CN$_3$Zr$_4$(110) slab (space group P4/mmm), 11.5 Å slab; r2SCAN; WF 2.36 eV
LaCrS3 (space group Pnma); WC; largest local spin magnetic moment μ$_{spin}$ 2.878 μ_B
Bi$_3$Ca$_2$Zn$_2$ (space group P-1), lead substituting for bismuth (next to 1 Bi, 6 Ca and 1 Zn), 1 out of 12; HISS; density of states within about 0.4 eV of the Fermi energy 0.119 states/eV per atom
As$_2$MgSn$_2$(11-20) slab (space group R-3m), 4.0 Å slab; SG4; valence band maximum below the vacuum level 4.32 eV
ordered W$_{0.0625}$Mo$_{0.9375}$ (space group Cmmm), neutral molybdenum vacancy (site 1 of 7), 32-atom simulation cell, W-rich chemical potentials; r²SCAN+SOC (remark: doubtful: it includes the strain energy of another functional's geometry); ΔE$_f$ 3.23 eV
AlCu$_2$Ti (space group Fm-3m), tin substituting for aluminum, 1 out of 8; LDA; density of states within about 0.4 eV of the Fermi energy 0.509 states/eV per atom
ordered Ba$_{0.8}$Ca$_{0.2}$Te, (11-20)-cut slab, approximately 10 Å thick, {110} in cubic notation; HISS; valence band maximum below the vacuum level 4.71 eV
Mg$_3$Y (space group Pm-3m), neutral yttrium vacancy, 32-atom simulation cell, Y-rich chemical potentials; r2SCAN; ΔE$_f$ 1.98 eV
RaCuB2O5 (space group C2); PBE0 (remark: doubtful); computed width of the largest electronic gap close to E$_F$ 4.650 eV
AsIrTe(010) slab (space group P2$_1$/c), 12.3 Å slab; PBEsol; electron affinity 4.77 eV
ordered Hf$_{0.5}$ZrTi$_{0.5}$N (space group Amm2); PBEsol+DMFT; largest long-lived d-shell local moment in the paramagnetic state 0.072 μ_B; maximum equal-time d-shell moment 1.503 μ_B; m*/m$_{band}$ 1.055
H$_4$PtSr (space group Immm); PET-OMat-S+D3(BJ) (machine-learned potential); bulk modulus B$_0$ 48 GPa